Calculated properties

Calculations on Si2GeN4 in P21/m, no. 11 (+2% [100] uniaxial strain) with DFT-PBE yield a harmonic average of the effective mass of holes over crystal directions of 1.129 m₀.

With DFT-PBE, we obtain for HfZr2TiO8 in P-4m2, no. 115 (remark: doubtful) a harmonic average of the effective mass of holes over crystal directions of 1.608 m₀.

With DFT-PBE, we obtain for Sr2HfTiO6 in Amm2, no. 38 (remark: doubtful) a harmonic average of the effective mass of holes over crystal directions of 1.484 m₀.

Calculations on Co2ZrWO8 in Amm2 with DFT-PBE (remark: not the ground state; doubtful: the gap is so narrow that the bands may be inverted) yield a harmonic average of the effective mass of holes over crystal directions of 4.766 m₀.

With GLLB-SC, we obtain for ScTaO4 in I-4m2, no. 119 (+3% axial strain along [100] at fixed cross-section) a harmonic average of the effective mass of holes over crystal directions of 2.406 m₀.

With PBE+D2, we obtain for GeSi13 in R3m, no. 160 a harmonic average of the effective mass of holes over crystal directions of 0.221 m₀.

With DFT-PBE, we obtain for thortveitite-type Mg2As2O7 in C2/m (+1% uniaxial strain along [100]) (remark: doubtful) a harmonic average of the effective mass of holes over crystal directions of 1.315 m₀.

Calculations on MgHgIn4S8 in F-43m (+4.5% biaxial strain in the (110) plane) with GLLB-SC yield a harmonic average of the effective mass of holes over crystal directions of 0.993 m₀.

Calculations on GeSi3 in P3m1, no. 156 ((0001) plane strained biaxially by -3%) with DFT-r2SCAN yield a harmonic average of the effective mass of holes over crystal directions of 0.230 m₀, an E(ε) − E(0) of 28.51 meV atom⁻¹ and an average in-plane normal stress (+ tensile, − compressive) of -7.670 GPa.

Calculations on InGaAlAs3 in P1 with PBE+D3(BJ) yield a harmonic average of the effective mass of holes over crystal directions of 0.123 m₀.

With DFT-r2SCAN, we obtain for tausonite (SrTiO3) (remark: doubtful) a harmonic average of the effective mass of holes over crystal directions of 1.158 m₀.

With DFT-r2SCAN, we obtain for AlTaO4 in Cmc21, no. 36 (remark: doubtful) a harmonic average of the effective mass of holes over crystal directions of 1.318 m₀.